{"formula": "Te-doped 3C-SiC (F-43m) with 6.25% of the C sites substituted (3.0×10²¹ cm⁻³)", "case": "periodic charge-neutral doping, pristine r2SCAN lattice constants, SOC not included", "xc": "TASK on r²SCAN geometries", "remark": "not checked against measurements", "electron–dopant scattering potential (rms matrix element × cell volume) for states 1.44 Å⁻¹ apart and 0.00 eV from the band edge [eV Å³]": 200}
{"formula": "P63mc phase of ZnO incorporating 1.2×10²¹ Sc atoms per cm³ in place of 2.78% of its Zn atoms", "case": "periodic charge-neutral doping, pristine r2SCAN lattice constants, SOC not included", "xc": "LAK on r²SCAN geometries", "remark": "not checked against measurements", "electron–dopant scattering potential (rms matrix element × cell volume) for states 0.60 Å⁻¹ apart and 1.05 eV from the band edge [eV Å³]": 19}
{"formula": "Fd-3m Ge_(1−x)As_x with x = 1.85% (8.1×10²⁰ substitutional As atoms per cm³)", "case": "neutral dopants on a regular lattice, r2SCAN cell of the dopant-free crystal, SOC off, L valley used for the CBM", "xc": "TASK on r²SCAN geometries", "remark": "not checked against measurements", "electron–dopant scattering potential (rms matrix element × cell volume) for states 0.64 Å⁻¹ apart and 0.25 eV from the band edge [eV Å³]": 69}
{"formula": "bulk SiGe (F-43m) in which 3.7% of the germanium sites are occupied by tin (impurity density 8.7×10²⁰ cm⁻³)", "case": "atomically ordered alloy, neutral dopants on a regular lattice, r2SCAN cell of the dopant-free crystal, SOC off", "xc": "DFT (r2SCAN)", "remark": "not checked against measurements", "electron–dopant scattering potential (rms matrix element × cell volume) for states 1.07 Å⁻¹ apart and 0.12 eV from the band edge [eV Å³]": 5}
{"formula": "crystalline InGaZnO4 (R3m) at a substitutional Lu doping level of 3.1×10²¹/cm³ (In-site fraction 25%)", "case": "Ga and Zn ordered into separate layers, periodic impurities in the neutral charge state, lattice vectors from r2SCAN before doping, SOC off", "xc": "LAK on r²SCAN geometries", "remark": "not checked against measurements", "electron–dopant scattering potential (rms matrix element × cell volume) for states 1.12 Å⁻¹ apart and 2.69 eV from the band edge [eV Å³]": 11}
{"formula": "crystalline InGaZnO4 (R3m) at a substitutional Sc doping level of 3.1×10²¹/cm³ (Ga-site fraction 25%)", "case": "Ga and Zn ordered into separate layers, periodic impurities in the neutral charge state, lattice vectors from r2SCAN before doping, SOC off", "xc": "TASK on r²SCAN geometries", "remark": "not checked against measurements", "electron–dopant scattering potential (rms matrix element × cell volume) for states 1.12 Å⁻¹ apart and 2.69 eV from the band edge [eV Å³]": 54}
{"formula": "InP (F-43m) with 6.25% of the P atoms replaced by S (1.2×10²¹ cm⁻³)", "case": "periodically arranged neutral impurities, cell dimensions from r2SCAN+rVV10 for the undoped crystal, no spin-orbit interaction", "xc": "LAK on r²SCAN geometries", "remark": "not checked against measurements", "electron–dopant scattering potential (rms matrix element × cell volume) for states 1.07 Å⁻¹ apart and 0.81 eV from the band edge [eV Å³]": 58}
{"formula": "Si3Ge (space group P-4m2) in which C replaces 0.694% of the Si atoms (2.5×10²⁰ cm⁻³)", "case": "ordered alloy, periodic array of neutral dopants, site beside 4 Si, at the undoped r2SCAN lattice, site symmetry -42m, no spin-orbit coupling", "xc": "DFT (r2SCAN)", "remark": "not checked against measurements; another form is close in energy, and other methods may prefer it", "electron–dopant scattering potential (rms matrix element × cell volume) for states 0.38 Å⁻¹ apart and 0.18 eV from the band edge [eV Å³]": 33}
{"formula": "bulk SiGe (F-43m) in which 1.56% of the germanium sites are occupied by antimony (impurity density 3.7×10²⁰ cm⁻³)", "case": "atomically ordered alloy, neutral dopants on a regular lattice, r2SCAN cell of the dopant-free crystal, SOC off", "xc": "TASK on r²SCAN geometries", "remark": "not checked against measurements", "electron–dopant scattering potential (rms matrix element × cell volume) for states 0.57 Å⁻¹ apart and 0.04 eV from the band edge [eV Å³]": 2}
{"formula": "3C-SiC (F-43m) with Sn on 3.12% of the C sites (1.5×10²¹ cm⁻³)", "case": "periodic array of neutral dopants, at the undoped r2SCAN lattice, no spin-orbit coupling", "xc": "DFT (r2SCAN)", "remark": "not checked against measurements", "electron–dopant scattering potential (rms matrix element × cell volume) for states 1.44 Å⁻¹ apart and 0.00 eV from the band edge [eV Å³]": 92}
{"formula": "crystalline InGaZnO4 (R3m) at a substitutional Al doping level of 3.1×10²¹/cm³ (Ga-site fraction 25%)", "case": "Ga and Zn ordered into separate layers, periodic impurities in the neutral charge state, lattice vectors from r2SCAN before doping, SOC off", "xc": "LAK on r²SCAN geometries", "remark": "not checked against measurements", "electron–dopant scattering potential (rms matrix element × cell volume) for states 1.12 Å⁻¹ apart and 2.69 eV from the band edge [eV Å³]": 23}
{"formula": "Si3Ge (space group P-4m2) in which Sn replaces 1.56% of the Ge atoms (1.9×10²⁰ cm⁻³)", "case": "atomically ordered alloy, neutral dopants on a regular lattice, r2SCAN cell of the dopant-free crystal, SOC off", "xc": "DFT (r2SCAN)", "remark": "not checked against measurements", "electron–dopant scattering potential (rms matrix element × cell volume) for states 0.40 Å⁻¹ apart and 0.20 eV from the band edge [eV Å³]": 2}
{"formula": "crystalline InGaZnO4 (R3m) at a substitutional Se doping level of 1.4×10²¹/cm³ (O-site fraction 2.78%)", "case": "crystal with Ga and Zn in separate layers, periodic array of neutral dopants, site beside 1 Ga and 3 Zn, at the undoped r2SCAN lattice, site symmetry m, no spin-orbit coupling", "xc": "HSE06 on r²SCAN geometries", "remark": "not checked against measurements; another form is close in energy, and other methods may prefer it", "electron–dopant scattering potential (rms matrix element × cell volume) for states 0.73 Å⁻¹ apart and 1.51 eV from the band edge [eV Å³]": 15}
{"formula": "crystalline InGaZnO4 (R3m) at a substitutional Lu doping level of 3.1×10²¹/cm³ (Zn-site fraction 25%)", "case": "Ga and Zn ordered into separate layers, periodic impurities in the neutral charge state, lattice vectors from r2SCAN before doping, SOC off", "xc": "HSE06 on r²SCAN geometries", "remark": "not checked against measurements", "electron–dopant scattering potential (rms matrix element × cell volume) for states 1.12 Å⁻¹ apart and 2.69 eV from the band edge [eV Å³]": 24}
{"formula": "SnO2:Cl (P42/mnm, 2.08% of the O sublattice, [Cl] = 1.1×10²¹ cm⁻³)", "case": "periodic impurities in the neutral charge state, lattice vectors from r2SCAN before doping, defect point group C2v, SOC off", "xc": "HSE06 on r²SCAN geometries", "remark": "not checked against measurements; another form is close in energy, and other methods may prefer it", "electron–dopant scattering potential (rms matrix element × cell volume) for states 0.65 Å⁻¹ apart and 1.50 eV from the band edge [eV Å³]": 53}
{"formula": "Ga-substituted ZnO (P63mc, Zn-site dopant fraction 1.39%, dopant density 5.9×10²⁰ cm⁻³)", "case": "periodic charge-neutral doping, pristine r2SCAN lattice constants, SOC not included", "xc": "TASK on r²SCAN geometries", "remark": "not checked against measurements", "electron–dopant scattering potential (rms matrix element × cell volume) for states 0.40 Å⁻¹ apart and 0.54 eV from the band edge [eV Å³]": 92}
{"formula": "Si3Ge in the P-4m2 structure with 2.08% substitution of Ge by P (dopant density 2.5×10²⁰ cm⁻³)", "case": "atomically ordered alloy, neutral dopants on a regular lattice, r2SCAN cell of the dopant-free crystal, SOC off", "xc": "DFT (r2SCAN)", "remark": "not checked against measurements", "electron–dopant scattering potential (rms matrix element × cell volume) for states 0.38 Å⁻¹ apart and 0.18 eV from the band edge [eV Å³]": 54}
{"formula": "InAs (F-43m) with 6.25% of the As atoms replaced by Se (1.1×10²¹ cm⁻³)", "case": "periodically arranged neutral impurities, cell dimensions from r2SCAN+rVV10 for the undoped crystal, no spin-orbit interaction", "xc": "DFT (r2SCAN)", "remark": "not checked against measurements", "electron–dopant scattering potential (rms matrix element × cell volume) for states 1.03 Å⁻¹ apart and 1.19 eV from the band edge [eV Å³]": 39}
{"formula": "Ge (Fd-3m) with Bi on 0.463% of the Ge sites (2.0×10²⁰ cm⁻³)", "case": "periodic array of neutral dopants, at the undoped r2SCAN lattice, no spin-orbit coupling, conduction band edge taken at L", "xc": "DFT (r2SCAN)", "remark": "not checked against measurements", "electron–dopant scattering potential (rms matrix element × cell volume) for states 1.11 Å⁻¹ apart and 0.03 eV from the band edge [eV Å³]": 83}
{"formula": "In2O3 (Ia-3) with Tl on 3.12% of the In sites (9.5×10²⁰ cm⁻³)", "case": "periodic array of neutral dopants, site beside 6 O, at the undoped r2SCAN lattice, site symmetry 2, no spin-orbit coupling", "xc": "HSE06 on r²SCAN geometries", "remark": "not checked against measurements; another form is close in energy, and other methods may prefer it", "electron–dopant scattering potential (rms matrix element × cell volume) for states 0.62 Å⁻¹ apart and 1.21 eV from the band edge [eV Å³]": 84}
{"formula": "bulk GaAs (F-43m) in which 1.56% of the gallium sites are occupied by silicon (impurity density 3.4×10²⁰ cm⁻³)", "case": "periodic charge-neutral doping, pristine r2SCAN lattice constants, SOC not included", "xc": "LAK on r²SCAN geometries", "remark": "not checked against measurements", "electron–dopant scattering potential (rms matrix element × cell volume) for states 0.96 Å⁻¹ apart and 0.43 eV from the band edge [eV Å³]": 120}
{"formula": "SiGe (F-43m) with Sn on 1.56% of the Si sites (3.7×10²⁰ cm⁻³)", "case": "ordered alloy, periodic array of neutral dopants, at the undoped r2SCAN lattice, no spin-orbit coupling", "xc": "TASK on r²SCAN geometries", "remark": "not checked against measurements", "electron–dopant scattering potential (rms matrix element × cell volume) for states 0.57 Å⁻¹ apart and 0.04 eV from the band edge [eV Å³]": 32}
{"formula": "P63mc phase of ZnO incorporating 1.2×10²¹ Mo atoms per cm³ in place of 2.78% of its Zn atoms", "case": "neutral dopants in a periodic supercell, lattice constants fixed at the undoped r2SCAN values, 3m site symmetry, without SOC", "xc": "HSE06 on r²SCAN geometries", "remark": "not checked against measurements", "electron–dopant scattering potential (rms matrix element × cell volume) for states 0.60 Å⁻¹ apart and 1.05 eV from the band edge [eV Å³]": 9}
{"formula": "InP (F-43m) with S on 3.12% of the P sites (6.1×10²⁰ cm⁻³)", "case": "periodic array of neutral dopants, at the undoped r2SCAN+rVV10 lattice, no spin-orbit coupling", "xc": "TASK on r²SCAN geometries", "remark": "not checked against measurements", "electron–dopant scattering potential (rms matrix element × cell volume) for states 0.93 Å⁻¹ apart and 0.90 eV from the band edge [eV Å³]": 110}